Calculated properties

HSE06 gives a vanadium-on-Al substitution in rhombohedral LaAlO₃ (ground-state structure at each charge state q) (remark: rough, as the host's stress is far from linear; not checked against measurements) a pressure coefficient of the (+1/0) charge transition level with respect to the valence band edge of 19 meV/GPa and a pressure derivative of the (+1/0) level depth below the conduction-band minimum of -28 meV/GPa.
HSE06 gives a Hf-on-Si substitution adjacent to an O self-interstitial in α-quartz SiO₂ (P3₂21) (ground-state structure at each charge state q) (remark: depends on the cell's size; not checked against measurements) a pressure coefficient of the (-1/-2) charge transition level with respect to the valence band edge of 91 meV/GPa and a pressure derivative of the (-1/-2) level depth below the conduction-band minimum of 14 meV/GPa.
HSE06 predicts that a N-on-O substitution adjacent to a Sc vacancy defect in C-type Sc₂O₃ (ground-state structure at each charge state q) (remark: an unsure charge correction; its two charges lie on unlike sites or axes; not checked against measurements) has a pressure coefficient of the (+4/+2) charge transition level with respect to the valence band edge of -23 meV/GPa and a pressure derivative of the (+4/+2) level depth below the conduction-band minimum of 31 meV/GPa.